Relaxed structures from a DFT study of O2 adsorbed on Si-terminated tetragonal WSi2(112) precovered with 12.9 O per nm²

They can include metastable forms and reference structures, such as a clean host or a free molecule. Learned potentials proposed many of the starting structures, and made any amorphous part.

A slab (O18Si60W24), relaxed in rev-vdW-DF2 with the first 48 atoms held:
102
Lattice="12.8777 0 0 -3.2607 9.6582 0 0 0 25" pbc="T T F"
Si 3.079 3.092 6
Si 9.518 3.092 6
Si -0.154 6.311 6
Si 6.285 6.311 6
Si 3.051 9.531 6
Si 9.49 9.531 6
Si 5.51 2.3 6.67
Si 11.949 2.3 6.67
Si 2.276 5.519 6.67
Si 8.715 5.519 6.67
Si -0.957 8.739 6.67
Si 5.482 8.739 6.67
W 1.479 1.485 7.322
W 7.918 1.485 7.322
W 4.685 4.705 7.322
W 11.124 4.705 7.322
W 1.451 7.924 7.322
W 7.89 7.924 7.322
Si 3.887 0.671 7.973
Si 10.326 0.671 7.973
Si 0.654 3.89 7.973
Si 7.093 3.89 7.973
Si 3.86 7.109 7.973
Si 10.299 7.109 7.973
Si 3.085 3.098 8.643
Si 9.524 3.098 8.643
Si -0.148 6.317 8.643
Si 6.29 6.317 8.643
Si 3.057 9.537 8.643
Si 9.496 9.537 8.643
W 5.493 2.283 9.294
W 11.932 2.283 9.294
W 2.26 5.503 9.294
W 8.699 5.503 9.294
W -0.973 8.722 9.294
W 5.465 8.722 9.294
Si 1.462 1.468 9.946
Si 7.901 1.468 9.946
Si 4.668 4.688 9.946
Si 11.107 4.688 9.946
Si 1.435 7.907 9.946
Si 7.874 7.907 9.946
Si 3.893 0.676 10.616
Si 10.332 0.676 10.616
Si 0.66 3.896 10.616
Si 7.099 3.896 10.616
Si 3.866 7.115 10.616
Si 10.304 7.115 10.616
W 9.516 3.093 11.177
W -0.161 6.342 11.207
W 6.283 6.322 11.214
W 3.058 9.52 11.191
W 9.504 9.527 11.226
W 3.086 3.076 11.276
Si -0.885 8.762 11.946
Si 2.179 5.493 12.049
Si 8.701 5.554 11.983
Si 5.491 2.289 12.065
Si 11.871 2.252 12.103
Si 5.389 8.678 12.065
Si 8.049 1.483 12.529
Si 4.878 4.671 12.536
Si 11.179 4.845 12.54
Si 7.957 7.957 12.531
Si 1.615 7.962 12.627
Si 1.552 1.595 12.722
W 7.255 3.841 13.127
W 10.31 7.245 13.132
W 10.295 0.567 13.16
W 0.532 3.942 13.194
W 4.033 0.633 13.293
W 3.881 6.983 13.265
O 9.247 3.879 14.43
O 6.228 0.643 14.462
O -2.461 8.518 14.555
Si 6.939 5.645 14.705
Si 5.852 8.625 14.687
O 3.115 5.915 14.825
O 5.876 6.91 14.81
Si 9.653 2.256 14.931
Si 2.17 4.579 14.947
Si 9.67 5.471 14.858
Si 6.832 2.19 15.012
Si -0.332 5.487 15.019
O 0.077 7.066 14.957
Si 3.289 8.735 15.048
Si 1.588 0.207 15.075
Si 4.111 2.325 15.146
Si -0.185 2.694 15.343
Si 0.574 8.606 15.279
O 8.268 5.995 15.637
O 0.52 1.232 15.731
O 3.11 3.452 15.731
O 11.082 2.424 15.752
O -1.831 5.427 15.781
O 8.253 2.033 15.856
O 4.722 8.928 15.874
O 5.508 2.526 15.989
O 2.014 8.489 16.076
O -0.617 9.305 16.223
O 0.887 4.969 16.303
O 0.376 3.633 16.721

A slab (O18Si60W24), relaxed in rev-vdW-DF2 with the first 48 atoms held:
102
Lattice="12.8777 0 0 -3.2607 9.6582 0 0 0 25" pbc="T T F"
Si 3.079 3.092 6
Si 9.518 3.092 6
Si -0.154 6.311 6
Si 6.285 6.311 6
Si 3.051 9.531 6
Si 9.49 9.531 6
Si 5.51 2.3 6.67
Si 11.949 2.3 6.67
Si 2.276 5.519 6.67
Si 8.715 5.519 6.67
Si -0.957 8.739 6.67
Si 5.482 8.739 6.67
W 1.479 1.485 7.322
W 7.918 1.485 7.322
W 4.685 4.705 7.322
W 11.124 4.705 7.322
W 1.451 7.924 7.322
W 7.89 7.924 7.322
Si 3.887 0.671 7.973
Si 10.326 0.671 7.973
Si 0.654 3.89 7.973
Si 7.093 3.89 7.973
Si 3.86 7.109 7.973
Si 10.299 7.109 7.973
Si 3.085 3.098 8.643
Si 9.524 3.098 8.643
Si -0.148 6.317 8.643
Si 6.29 6.317 8.643
Si 3.057 9.537 8.643
Si 9.496 9.537 8.643
W 5.493 2.283 9.294
W 11.932 2.283 9.294
W 2.26 5.503 9.294
W 8.699 5.503 9.294
W -0.973 8.722 9.294
W 5.465 8.722 9.294
Si 1.462 1.468 9.946
Si 7.901 1.468 9.946
Si 4.668 4.688 9.946
Si 11.107 4.688 9.946
Si 1.435 7.907 9.946
Si 7.874 7.907 9.946
Si 3.893 0.676 10.616
Si 10.332 0.676 10.616
Si 0.66 3.896 10.616
Si 7.099 3.896 10.616
Si 3.866 7.115 10.616
Si 10.304 7.115 10.616
W 3.068 3.108 11.238
W 9.513 3.107 11.188
W -0.134 6.296 11.201
W 6.286 6.322 11.212
W 3.055 9.522 11.189
W 9.509 9.546 11.24
Si 11.827 2.247 11.986
Si 5.477 2.322 12.035
Si -0.955 8.735 12.038
Si 5.387 8.68 12.032
Si 2.202 5.456 12.143
Si 8.685 5.586 12.05
Si 1.651 1.456 12.506
Si 7.971 1.526 12.539
Si 4.81 4.73 12.54
Si 11.232 4.736 12.559
Si 1.618 7.928 12.559
Si 8.044 8.029 12.649
W 10.207 0.664 13.134
W 7.175 3.876 13.122
W 4.005 0.614 13.163
W 10.416 7.101 13.184
W 0.57 3.763 13.295
W 3.91 7.057 13.274
O 9.071 3.837 14.516
O -0.554 6.985 14.492
O 5.917 0.616 14.559
Si 5.785 8.67 14.593
O -0.109 2.614 14.709
Si 6.879 5.671 14.72
O 5.819 6.95 14.748
Si 6.428 2.234 14.949
Si 3.676 2.33 14.885
Si 9.616 5.422 14.937
Si 0.082 8.554 14.947
O 3.246 6.07 14.994
Si 11.634 1.412 15.054
Si 9.239 2.2 15.067
Si 2.034 5.029 15.064
Si -0.459 5.4 15.093
Si -2.658 8.734 15.107
Si 2.929 8.666 15.121
O 2.539 3.454 15.257
O 8.185 5.973 15.69
O 12.52 0.2 15.784
O 5.022 2.705 15.76
O 1.458 8.277 15.815
O 7.775 2.09 15.886
O 10.973 5.159 15.885
O -1.23 8.959 15.906
O 10.535 2.115 16.111
O 5.221 9.187 16.081
O 0.834 5.387 16.152
O 3.892 8.683 16.515

A slab (O18Si60W24), relaxed in rev-vdW-DF2 with the first 48 atoms held:
102
Lattice="12.8777 0 0 -3.2607 9.6582 0 0 0 25" pbc="T T F"
Si 3.079 3.092 6
Si 9.518 3.092 6
Si -0.154 6.311 6
Si 6.285 6.311 6
Si 3.051 9.531 6
Si 9.49 9.531 6
Si 5.51 2.3 6.67
Si 11.949 2.3 6.67
Si 2.276 5.519 6.67
Si 8.715 5.519 6.67
Si -0.957 8.739 6.67
Si 5.482 8.739 6.67
W 1.479 1.485 7.322
W 7.918 1.485 7.322
W 4.685 4.705 7.322
W 11.124 4.705 7.322
W 1.451 7.924 7.322
W 7.89 7.924 7.322
Si 3.887 0.671 7.973
Si 10.326 0.671 7.973
Si 0.654 3.89 7.973
Si 7.093 3.89 7.973
Si 3.86 7.109 7.973
Si 10.299 7.109 7.973
Si 3.085 3.098 8.643
Si 9.524 3.098 8.643
Si -0.148 6.317 8.643
Si 6.29 6.317 8.643
Si 3.057 9.537 8.643
Si 9.496 9.537 8.643
W 5.493 2.283 9.294
W 11.932 2.283 9.294
W 2.26 5.503 9.294
W 8.699 5.503 9.294
W -0.973 8.722 9.294
W 5.465 8.722 9.294
Si 1.462 1.468 9.946
Si 7.901 1.468 9.946
Si 4.668 4.688 9.946
Si 11.107 4.688 9.946
Si 1.435 7.907 9.946
Si 7.874 7.907 9.946
Si 3.893 0.676 10.616
Si 10.332 0.676 10.616
Si 0.66 3.896 10.616
Si 7.099 3.896 10.616
Si 3.866 7.115 10.616
Si 10.304 7.115 10.616
W 3.098 3.098 11.244
W 9.519 3.089 11.176
W -0.152 6.32 11.19
W 3.059 9.519 11.197
W 9.493 9.543 11.211
W 6.283 6.337 11.255
Si 11.846 2.246 12.04
Si 2.154 5.437 11.992
Si 8.707 5.536 12.034
Si 5.509 2.286 12.063
Si 5.38 8.695 12.1
Si -0.976 8.816 12.053
Si 8.068 1.501 12.544
Si 4.866 4.668 12.504
Si 11.184 4.758 12.529
Si 8.057 7.911 12.511
Si 1.568 7.96 12.556
Si 1.65 1.583 12.691
W 10.412 7.12 13.148
W 4.018 0.649 13.225
W 10.337 0.584 13.194
W 7.23 3.846 13.174
W 0.519 3.863 13.188
W 3.788 6.983 13.261
O 6.04 0.561 14.525
O 9.164 3.871 14.46
O 12.137 0.596 14.601
O -0.533 7.065 14.55
Si -2.925 8.981 14.649
Si -0.72 2.314 14.693
O 3.154 5.848 14.691
O 6.542 9.175 14.87
Si 6.682 2.123 14.999
Si 9.5 2.272 14.955
Si 6.972 5.499 14.984
Si 9.722 5.457 14.962
Si 0.132 8.587 15.036
Si 2.039 4.62 15.053
Si -0.349 5.431 15.077
Si 5.346 8.123 15.066
Si 2.936 8.628 15.086
Si 3.924 2.292 15.155
O 5.89 6.615 15.467
O 8.115 1.904 15.831
O 10.921 2.49 15.813
O 2.974 3.45 15.786
O 8.341 5.844 15.837
O 1.166 0 15.946
O 11.073 5.246 15.889
O 1.537 8.262 15.866
O 5.358 2.506 15.957
O 0.947 5.319 16.123
O 4.208 8.62 16.159
O -0.86 8.998 16.366

A slab (O16Si60W24), relaxed in rev-vdW-DF2 with the first 48 atoms held:
100
Lattice="12.8777 0 0 -3.2607 9.6582 0 0 0 25" pbc="T T F"
Si 3.079 3.092 6
Si 9.518 3.092 6
Si -0.154 6.311 6
Si 6.285 6.311 6
Si 3.051 9.531 6
Si 9.49 9.531 6
Si 5.51 2.3 6.67
Si 11.949 2.3 6.67
Si 2.276 5.519 6.67
Si 8.715 5.519 6.67
Si -0.957 8.739 6.67
Si 5.482 8.739 6.67
W 1.479 1.485 7.322
W 7.918 1.485 7.322
W 4.685 4.705 7.322
W 11.124 4.705 7.322
W 1.451 7.924 7.322
W 7.89 7.924 7.322
Si 3.887 0.671 7.973
Si 10.326 0.671 7.973
Si 0.654 3.89 7.973
Si 7.093 3.89 7.973
Si 3.86 7.109 7.973
Si 10.299 7.109 7.973
Si 3.085 3.098 8.643
Si 9.524 3.098 8.643
Si -0.148 6.317 8.643
Si 6.29 6.317 8.643
Si 3.057 9.537 8.643
Si 9.496 9.537 8.643
W 5.493 2.283 9.294
W 11.932 2.283 9.294
W 2.26 5.503 9.294
W 8.699 5.503 9.294
W -0.973 8.722 9.294
W 5.465 8.722 9.294
Si 1.462 1.468 9.946
Si 7.901 1.468 9.946
Si 4.668 4.688 9.946
Si 11.107 4.688 9.946
Si 1.435 7.907 9.946
Si 7.874 7.907 9.946
Si 3.893 0.676 10.616
Si 10.332 0.676 10.616
Si 0.66 3.896 10.616
Si 7.099 3.896 10.616
Si 3.866 7.115 10.616
Si 10.304 7.115 10.616
W 9.518 3.084 11.18
W -0.162 6.335 11.236
W 6.283 6.319 11.207
W 3.05 9.516 11.198
W 9.5 9.545 11.234
W 3.08 3.069 11.278
Si -0.897 8.746 11.947
Si 2.201 5.51 12.015
Si 8.678 5.546 11.989
Si 5.395 8.69 12.034
Si 11.862 2.24 12.089
Si 5.472 2.282 12.074
Si 8.037 1.484 12.526
Si 4.851 4.684 12.531
Si 11.137 4.819 12.501
Si 7.949 7.95 12.526
Si 1.619 7.955 12.638
Si 1.554 1.574 12.669
W 7.227 3.836 13.131
W 10.298 7.219 13.134
W 10.289 0.567 13.165
W 0.516 3.957 13.25
W 3.909 7.016 13.235
W 4.013 0.604 13.313
O 9.198 3.886 14.436
O 6.214 0.635 14.469
O -2.43 8.495 14.566
Si 2.339 4.542 14.706
Si -0.585 5.604 14.723
Si 6.87 5.641 14.685
Si 5.827 8.644 14.675
O 5.823 6.924 14.753
Si 9.601 2.261 14.914
Si 9.576 5.497 14.862
O 3.205 5.887 14.854
Si 1.639 0.195 15.027
Si 6.807 2.185 15.013
Si -0.354 2.458 14.976
Si 3.294 8.729 15.059
Si 4.105 2.269 15.156
O 0.135 6.985 15.185
Si 0.579 8.575 15.334
O 0.506 1.227 15.659
O 3.074 3.415 15.683
O 8.172 5.984 15.659
O 11.062 2.44 15.755
O 10.979 5.408 15.763
O 8.227 2.033 15.866
O 4.724 8.938 15.891
O 5.486 2.504 16.01
O 2.031 8.503 16.111
O -0.621 9.322 16.245
